formula, symmetry, system, functional, result
Pt5Cu, P4/mmm, "neutral interstitial oxygen atom (O_i), supercell size: 24 atoms", HSE06, density of states N(E) averaged over approximately EF ± 0.4 eV 0.931 states/eV per atom
MgSnIn4S8, R3m, "Hg substituting for In (6-fold site), 1 in 8", HSE06, density of states N(E) averaged over approximately EF ± 0.4 eV 0.104 states/eV per atom
Ba6PdN, C2/m, -, PBEsol, density of states N(E) averaged over approximately EF ± 0.4 eV 1.057 states/eV per atom
TeO3, R-3c, "(10-10) slab, slab thickness = 5.7 Å", PBEsol, ionization energy 8.57 eV